First-principles data

According to r2SCAN+rVV10, the etch step (*O)2SiF2 + HCl(g) + NH3(g) → (*O)SiClF2 + *OH + NH3(g) (HCl breaking the Si-O back bond, with NH3 as the proton's relay) on hydroxylated α-quartz SiO2(0001) (9.7 geminal silanols/nm²) (1.44 nm² cell) has a highest occupied level of the slab relative to the vacuum level before reaction of -8.17 eV, a lowest unoccupied level of the slab relative to the vacuum level before reaction of -1.95 eV, an E_HOMO − E_vac of the slab (after the step, any gaseous product desorbed) of -8.16 eV and an E_LUMO of the reacted slab (E_vac = 0, any gas product removed) of -1.90 eV.

At the r2SCAN+rVV10 level, the reaction SbH3(g) → SbH2* + H* (dissociative adsorption) at the two atoms of one dimer (bare Si and bare Si) on otherwise Cl-passivated Si(001)-(2 × 1) surface (2.36 nm² cell) (remark: its k-points omit Γ, so the gap may be too wide) shows a highest occupied level of the slab relative to the vacuum level before the reaction of -6.06 eV and a slab LUMO energy relative to vacuum before the reaction step of -4.90 eV.